DFT results

Y3Sc4N7 in R-3m, neutral Sc vacancy (site 2 of 2), 42-atom cell, from the pure elements / GGA-PBEsol (remark: doubtful: it relaxed to a cell whose proportions differ from the given one's by over 8%) / formation energy 9.64 eV
Y2Ni4CuAs3 in P-4m2, neutral Y interstitial, 30-atom cell, from the pure elements / HSE (remark: doubtful: it includes the strain energy of another functional's geometry) / formation energy 3.36 eV